First-principles data

## the gas-phase dissociation GeH2(PH3)⁺ → GeH(PH3) + H⁺
ωB97M-V//ωB97X-D3(BJ) results
remark: not checked against measurements
energy change on dissociation at 0 K: 8.75 eV

## fragmentation pathway [SiHBr₂I]⁺ → SiHBr₂ + [I]⁺ (gas phase)
ωB97M-V//ωB97X-D3(BJ) results
remark: not checked against measurements
energy change on dissociation at 0 K: 3.70 eV

## gas-phase dissociation Cu(acac)(CO)⁻ → Cu(acac)⁻ + CO, acac: acetylacetonato
ωB97M-V//ωB97X-D3(BJ) results
remark: not checked against measurements; the ion is at best metastable
energy change on dissociation at 0 K: 1.07 eV

## the gas-phase dissociation TiCl3(NH3)⁻ → TiCl2(NH3) + Cl⁻
ωB97M-V//ωB97X-D3(BJ) results
remark: not checked against measurements
energy change on dissociation at 0 K: 2.38 eV

## gas-phase fragmentation of precursor ion [SeO₂F₂]⁺ to rearranged product ion [SeO₂F]⁺ by neutral loss of F
ωB97M-V//ωB97X-D3(BJ) results
remark: not checked against measurements
energy change on dissociation at 0 K: 1.38 eV

## gas-phase dissociation GeH3(OiPr)⁻ → GeH3 + OiPr⁻
ωB97M-V//ωB97X-D3(BJ) results
remark: not checked against measurements; the ion is at best metastable
energy change on dissociation at 0 K: 1.34 eV

## the gas-phase dissociation Sn(OAc)2⁺ → Sn(OAc) + OAc⁺ (rearranged)
ωB97M-V//ωB97X-D3(BJ) results
remark: not checked against measurements
energy change on dissociation at 0 K: 3.14 eV

## gas-phase dissociation Te(iPr)F⁺ → TeF + iPr⁺
ωB97M-V//ωB97X-D3(BJ) results
remark: not checked against measurements
energy change on dissociation at 0 K: 1.17 eV

## gas-phase dissociation AlHEt2⁺ → AlHEt⁺ + C2H5
ωB97M-V//ωB97X-D3(BJ) results
remark: not checked against measurements
energy change on dissociation at 0 K: 1.20 eV

## the gas-phase dissociation MgF(OH)⁺ → Mg(OH) + F⁺
ωB97M-V//ωB97X-D3(BJ) results
remark: not checked against measurements
energy change on dissociation at 0 K: 12.68 eV

## the gas-phase dissociation IrCl(CO)⁺ → Ir(CO) + Cl⁺
ωB97M-V//ωB97X-D3(BJ) results
remark: not checked against measurements
energy change on dissociation at 0 K: 7.27 eV

## fragmentation pathway [AlOF₂]⁺ → AlOF + [F]⁺ (gas phase)
ωB97M-V//ωB97X-D3(BJ) results
remark: not checked against measurements
energy change on dissociation at 0 K: 10.36 eV

## gas-phase dissociation SnCl2(OMe2)⁺ → SnCl2⁺ + Me2O
ωB97M-V//ωB97X-D3(BJ) results
remark: not checked against measurements
energy change on dissociation at 0 K: 1.97 eV

## gas-phase dissociation InCl3(py)⁺ → InCl2(py) + Cl⁺, py: pyridine
ωB97M-V//ωB97X-D3(BJ) results
remark: not checked against measurements
energy change on dissociation at 0 K: 7.34 eV

## gas-phase dissociation C4F10⁺ → n-C4F9 + F⁺, parent molecule: decafluorobutane
ωB97M-V//ωB97X-D3(BJ) results
remark: not checked against measurements
energy change on dissociation at 0 K: 10.72 eV

## gas-phase reaction Se(SiH₃)Cl⁻ → SeCl⁻ + SiH₃
ωB97M-V//ωB97X-D3(BJ) results
remark: not checked against measurements
energy change on dissociation at 0 K: 2.55 eV

## the gas-phase dissociation Rh(hfac)(C2H4)⁻ → Rh(hfac)⁻ + C2H4, hfac: hexafluoroacetylacetonato
ωB97M-V//ωB97X-D3(BJ) results
remark: not checked against measurements; spin-contaminated
energy change on dissociation at 0 K: 1.95 eV

## gas-phase dissociation TaCpCl4⁻ → TaCpCl3 + Cl⁻
ωB97M-V//ωB97X-D3(BJ) results
remark: not checked against measurements
energy change on dissociation at 0 K: 2.12 eV

## gas-phase dissociation Zr(MeCp)2Me⁻ → Zr(MeCp)2⁻ + CH3
ωB97M-V//ωB97X-D3(BJ) results
remark: not checked against measurements; a ground state's spin is unsure
energy change on dissociation at 0 K: 2.96 eV

## fragmentation pathway [SiHF₂I]⁺ → SiHFI + [F]⁺ (gas phase)
ωB97M-V//ωB97X-D3(BJ) results
remark: not checked against measurements
energy change on dissociation at 0 K: 14.17 eV

## TaOCl⁻ + O dissociation channel of isolated TaO₂Cl⁻
ωB97M-V//ωB97X-D3(BJ) results
remark: not checked against measurements
energy change on dissociation at 0 K: 7.73 eV

## breakup of the free negative ion NbOBr₂⁻ into NbBr₂ and O⁻ fragments
ωB97M-V//ωB97X-D3(BJ) results
remark: not checked against measurements
energy change on dissociation at 0 K: 8.11 eV

## the gas-phase dissociation Zn(OH)(iPr-amd)⁻ → Zn(OH) + iPr-amd⁻, iPr-amd: N,N'-diisopropylacetamidinato
ωB97M-V//ωB97X-D3(BJ) results
remark: not checked against measurements; the ion is at best metastable; a dipole-bound anion wouldn't show in this basis
energy change on dissociation at 0 K: 1.61 eV

## N₂⁺ + Rh dissociation channel of gaseous Rh(N₂)⁺
ωB97M-V//ωB97X-D3(BJ) results
remark: not checked against measurements; unsure, as CCSD(T) disagrees; a ground state's spin is unsure; an atom's spin-orbit lowering may be too small
energy change on dissociation at 0 K: 9.72 eV

## gas-phase dissociation BCl(OMe)⁺ → BCl + OCH3⁺ (rearranged)
ωB97M-V//ωB97X-D3(BJ) results
remark: not checked against measurements
energy change on dissociation at 0 K: 4.73 eV

## gas-phase dissociation OsMe3⁻ → OsMe2 + CH3⁻
ωB97M-V//ωB97X-D3(BJ) results
remark: not checked against measurements
energy change on dissociation at 0 K: 3.26 eV

## SiClBrI + I⁺ dissociation channel of the isolated, rearranged SiClBrI₂⁺ ion
ωB97M-V//ωB97X-D3(BJ) results
remark: not checked against measurements
energy change on dissociation at 0 K: 3.85 eV

## fragmentation pathway [RuClBr₃]⁺ → RuClBr₂ + [Br]⁺ (gas phase)
ωB97M-V//ωB97X-D3(BJ) results
remark: not checked against measurements
energy change on dissociation at 0 K: 4.18 eV

## dissociation of ReBr⁺ into Re and Br⁺ in the gas phase
ωB97M-V//ωB97X-D3(BJ) results
remark: not checked against measurements; includes a large, rough spin-orbit shift
energy change on dissociation at 0 K: 6.40 eV

## gas-phase dissociation Mo(MeCp)(CO)2(NO)⁻ → Mo(CO)2(NO)⁻ + MeCp
ωB97M-V//ωB97X-D3(BJ) results
remark: not checked against measurements
energy change on dissociation at 0 K: 4.33 eV

## gas-phase dissociation InMe(NHMe)⁺ → In(NHMe)⁺ + CH3
ωB97M-V//ωB97X-D3(BJ) results
remark: not checked against measurements
energy change on dissociation at 0 K: 1.97 eV

## gas-phase dissociation WF5(OSiMe3)⁺ → WF5⁺ + OSiMe3
ωB97M-V//ωB97X-D3(BJ) results
remark: not checked against measurements
energy change on dissociation at 0 K: 3.76 eV